Computed values

At the r²SCAN level, a Ga atom (neighbours O at 1.79, 1.83 and 1.85 Å; H at 1.70 Å; nearest metal Ga at 3.00 Å; 1.7 Å from the defect) at an O vacancy holding one H (charge 0; as H on metal; the missing O was bonded to 2 Ga and 1 Zn; nearest metals Ga at 1.6 Å, Ga at 1.9 Å, Zn at 2.5 Å, Zn at 3.0 Å and Zn at 3.3 Å) in amorphous Ga-Zn oxide (Ga:Zn = 1:1) (remark: not checked against measurements; a learned potential made the glass; this method's Ga and In couplings were 30 to 70% too small in two measured radicals; the isotropic part lacks core polarization; this form is never the stable one in HSE06) shows a ⁶⁹Ga isotropic hyperfine coupling constant of 205 MHz, a ⁶⁹Ga hyperfine tensor eigenvalue closest to zero of 186 MHz, an intermediate-magnitude principal value of the ⁶⁹Ga hyperfine tensor of 186 MHz and a largest-magnitude principal value of the ⁶⁹Ga hyperfine tensor of 244 MHz.
At the r²SCAN level, a Ga atom (neighbours O at 1.83, 1.85, 1.85 and 1.89 Å; nearest metal Ga at 3.13 Å; 4.19 Å from the defect) at an O vacancy (charge +1; the missing O was bonded to 3 Ga; nearest metals Ga at 1.8 Å, Ga at 1.8 Å, Ga at 2.6 Å, Ga at 3.5 Å and Ga at 3.5 Å) in a-GaZnO (Ga:Zn = 2:1) (remark: not checked against measurements; a learned potential made the glass; this method's Ga and In couplings were 30 to 70% too small in two measured radicals; the isotropic part lacks core polarization; this form is never the stable one in HSE06) shows a ⁶⁹Ga isotropic hyperfine coupling constant of 33.0 MHz, a ⁶⁹Ga hyperfine tensor eigenvalue closest to zero of 31.3 MHz, an intermediate-magnitude principal value of the ⁶⁹Ga hyperfine tensor of 31.7 MHz and a largest-magnitude principal value of the ⁶⁹Ga hyperfine tensor of 35.9 MHz.
According to HSE06 on r2SCAN geometries, a Ga atom (neighbours O at 1.84, 1.90, 1.91 and 2.18 Å; nearest metal Ga at 2.69 Å; 1.83 Å from the defect) with the most spin in its sphere at an O vacancy (charge +1; the missing O was bonded to 3 Ga; nearest metals Ga at 1.2 Å, Ga at 1.8 Å, Ga at 3.3 Å, Ga at 3.6 Å and Ga at 3.6 Å) in a-InGaO (In:Ga = 1:5) (remark: not checked against measurements; a learned potential made the glass; this method's Ga and In couplings were 30 to 70% too small in two measured radicals; the isotropic part lacks core polarization; this form is never the stable one in HSE06) has a ⁶⁹Ga isotropic hyperfine coupling constant of 1686 MHz, a ⁶⁹Ga hyperfine tensor eigenvalue closest to zero of 1637 MHz, an intermediate-magnitude principal value of the ⁶⁹Ga hyperfine tensor of 1641 MHz and a largest-magnitude principal value of the ⁶⁹Ga hyperfine tensor of 1779 MHz.
At the HSE06 on r2SCAN geometries level, a Ga atom (neighbours O at 1.81, 1.84 and 1.99 Å; nearest metal Zn at 2.68 Å; 1.67 Å from the defect) with the most spin in its sphere at an O vacancy holding one H (charge 0; as H on metal; the missing O was bonded to 3 Ga; nearest metals Ga at 1.7 Å, Ga at 1.9 Å, Ga at 2.1 Å, Zn at 2.6 Å and Zn at 3.4 Å) in amorphous Ga-Zn oxide (Ga:Zn = 1:2) (remark: not checked against measurements; a learned potential made the glass; it may ionize in a larger cell; this method's Ga and In couplings were 30 to 70% too small in two measured radicals; the isotropic part lacks core polarization; this form is never the stable one in HSE06) shows a ⁶⁹Ga isotropic hyperfine coupling constant of 2219 MHz, a ⁶⁹Ga hyperfine tensor eigenvalue closest to zero of 2145 MHz, an intermediate-magnitude principal value of the ⁶⁹Ga hyperfine tensor of 2149 MHz and a largest-magnitude principal value of the ⁶⁹Ga hyperfine tensor of 2364 MHz.
At the LAK on r2SCAN geometries level, a Ga atom (neighbours O at 1.86, 1.87, 2.00 and 2.09 Å; nearest metal Ga at 3.01 Å; 1.81 Å from the defect) with the most spin in its sphere at an O vacancy (charge +1; the missing O was bonded to 3 Ga; nearest metals Ga at 1.8 Å, Ga at 2.0 Å, Ga at 2.2 Å, Ga at 3.1 Å and Zn at 3.1 Å) in non-crystalline In–Ga–Zn oxide with [In]:[Ga]:[Zn] = 1:4:1 (remark: not checked against measurements; a learned potential made the glass; it may ionize in a larger cell; the isotropic part lacks core polarization; this form is never the stable one in HSE06) shows a ⁶⁹Ga isotropic hyperfine coupling constant of 2457 MHz, a ⁶⁹Ga hyperfine tensor eigenvalue closest to zero of 2400 MHz, an intermediate-magnitude principal value of the ⁶⁹Ga hyperfine tensor of 2406 MHz and a largest-magnitude principal value of the ⁶⁹Ga hyperfine tensor of 2565 MHz.
According to HSE06 on r2SCAN geometries, a Ga atom (neighbours O at 1.82, 1.83, 1.87 and 1.97 Å; nearest metal Ga at 2.98 Å; 4.3 Å from the defect) at an O vacancy (charge +1; the missing O was bonded to 1 In and 3 Zn; nearest metals In at 1.9 Å, Zn at 2.3 Å, Zn at 2.3 Å, Zn at 2.5 Å and Ga at 3.8 Å) in amorphous InGaZnO4 of low density (5.24 g/cm³) (remark: not checked against measurements; a learned potential made the glass; this method's Ga and In couplings were 30 to 70% too small in two measured radicals; the isotropic part lacks core polarization; this form is never the stable one in HSE06) has a ⁶⁹Ga isotropic hyperfine coupling constant of 48.4 MHz, a ⁶⁹Ga hyperfine tensor eigenvalue closest to zero of 46.2 MHz, an intermediate-magnitude principal value of the ⁶⁹Ga hyperfine tensor of 47.3 MHz and a largest-magnitude principal value of the ⁶⁹Ga hyperfine tensor of 51.7 MHz.
According to HSE06 on r2SCAN geometries, a Ga atom (neighbours O at 1.82, 1.82, 1.86 and 1.93 Å; nearest metal Ga at 2.82 Å; 3.41 Å from the defect) at an O vacancy (charge +1; the missing O was bonded to 2 Ga and 2 Zn; nearest metals Ga at 2.0 Å, Ga at 2.1 Å, Zn at 2.5 Å, Zn at 2.7 Å and Ga at 3.1 Å) in a-GaZnO (Ga:Zn = 5:1) (remark: not checked against measurements; a learned potential made the glass; this method's Ga and In couplings were 30 to 70% too small in two measured radicals; the isotropic part lacks core polarization; this form is never the stable one in HSE06) has a ⁶⁹Ga isotropic hyperfine coupling constant of 82.0 MHz, a ⁶⁹Ga hyperfine tensor eigenvalue closest to zero of 79.0 MHz, an intermediate-magnitude principal value of the ⁶⁹Ga hyperfine tensor of 80.0 MHz and a largest-magnitude principal value of the ⁶⁹Ga hyperfine tensor of 88.0 MHz.
According to HSE06 on r2SCAN geometries, a Ga atom (neighbours O at 1.87, 1.92 and 1.94 Å; nearest metal Ga at 2.88 Å; 1.91 Å from the defect) with the most spin in its sphere at an O vacancy (charge +1; the missing O was bonded to 2 Ga; nearest metals Ga at 1.7 Å, Ga at 1.9 Å, Ga at 3.0 Å, Ga at 3.5 Å and Ga at 3.6 Å) in amorphous Ga2O3 (remark: not checked against measurements; a learned potential made the glass; this method's Ga and In couplings were 30 to 70% too small in two measured radicals; the isotropic part lacks core polarization; this form is never the stable one in HSE06) has a ⁶⁹Ga isotropic hyperfine coupling constant of 2995 MHz, a ⁶⁹Ga hyperfine tensor eigenvalue closest to zero of 2919 MHz, an intermediate-magnitude principal value of the ⁶⁹Ga hyperfine tensor of 2920 MHz and a largest-magnitude principal value of the ⁶⁹Ga hyperfine tensor of 3146 MHz.
According to HSE06 on r2SCAN geometries, a Ga atom (neighbours O at 1.83, 1.88 and 1.89 Å; nearest metal Zn at 2.84 Å; 1.58 Å from the defect) with the most spin in its sphere at an O vacancy (charge +1; the missing O was bonded to 1 In and 2 Ga; nearest metals Ga at 1.6 Å, Ga at 2.0 Å, In at 2.5 Å, Zn at 3.4 Å and Zn at 3.5 Å) in non-crystalline In–Ga–Zn oxide with [In]:[Ga]:[Zn] = 2:1:2 (remark: not checked against measurements; a learned potential made the glass; the structure isn't a minimum in HSE06; it may ionize in a larger cell; this method's Ga and In couplings were 30 to 70% too small in two measured radicals; the isotropic part lacks core polarization; this form is never the stable one in HSE06) has a ⁶⁹Ga isotropic hyperfine coupling constant of 2798 MHz, a ⁶⁹Ga hyperfine tensor eigenvalue closest to zero of 2715 MHz, an intermediate-magnitude principal value of the ⁶⁹Ga hyperfine tensor of 2716 MHz and a largest-magnitude principal value of the ⁶⁹Ga hyperfine tensor of 2962 MHz.
At the HSE06 on r2SCAN geometries level, a Ga atom (neighbours O at 1.80, 1.81 and 1.84 Å; nearest metal Zn at 3.02 Å; 2.02 Å from the defect) at an O vacancy (charge +1; the missing O was bonded to 1 In, 1 Ga and 2 Zn; nearest metals Ga at 2.0 Å, Zn at 2.1 Å, Zn at 2.3 Å, In at 2.6 Å and Ga at 3.3 Å) in amorphous In-Ga-Zn oxide (In:Ga:Zn = 3:1:2) (remark: not checked against measurements; a learned potential made the glass; this method's Ga and In couplings were 30 to 70% too small in two measured radicals; the isotropic part lacks core polarization; this form is never the stable one in HSE06) shows a ⁶⁹Ga isotropic hyperfine coupling constant of 541 MHz, a ⁶⁹Ga hyperfine tensor eigenvalue closest to zero of 505 MHz, an intermediate-magnitude principal value of the ⁶⁹Ga hyperfine tensor of 506 MHz and a largest-magnitude principal value of the ⁶⁹Ga hyperfine tensor of 613 MHz.
At the LAK on r2SCAN geometries level, a Ga atom (neighbours O at 1.82, 1.83 and 1.86 Å; nearest metal Ga at 3.03 Å; 1.84 Å from the defect) with the most spin in its sphere at an O vacancy (charge +1; the missing O was bonded to 3 Ga; nearest metals Ga at 1.7 Å, Ga at 1.8 Å, Ga at 1.9 Å, Zn at 3.5 Å and Zn at 3.5 Å) in amorphous In-Ga-Zn oxide (In:Ga:Zn = 1:3:2) (remark: not checked against measurements; a learned potential made the glass; the isotropic part lacks core polarization; this form is never the stable one in HSE06) shows a ⁶⁹Ga isotropic hyperfine coupling constant of 1031 MHz, a ⁶⁹Ga hyperfine tensor eigenvalue closest to zero of 968 MHz, an intermediate-magnitude principal value of the ⁶⁹Ga hyperfine tensor of 969 MHz and a largest-magnitude principal value of the ⁶⁹Ga hyperfine tensor of 1156 MHz.
According to r²SCAN, a Ga atom (neighbours O at 1.84, 1.90 and 1.94 Å; nearest metal Zn at 2.76 Å; 1.66 Å from the defect) with the most spin in its sphere at an O vacancy (charge +1; the missing O was bonded to 1 Ga and 3 Zn; nearest metals Ga at 1.7 Å, Zn at 1.7 Å, Zn at 2.2 Å, Zn at 2.6 Å and Zn at 2.9 Å) in non-crystalline In–Ga–Zn oxide with [In]:[Ga]:[Zn] = 1:1:4 (remark: not checked against measurements; a learned potential made the glass; this method's Ga and In couplings were 30 to 70% too small in two measured radicals; the isotropic part lacks core polarization; this form is never the stable one in HSE06) has a ⁶⁹Ga isotropic hyperfine coupling constant of 2328 MHz, a ⁶⁹Ga hyperfine tensor eigenvalue closest to zero of 2251 MHz, an intermediate-magnitude principal value of the ⁶⁹Ga hyperfine tensor of 2253 MHz and a largest-magnitude principal value of the ⁶⁹Ga hyperfine tensor of 2481 MHz.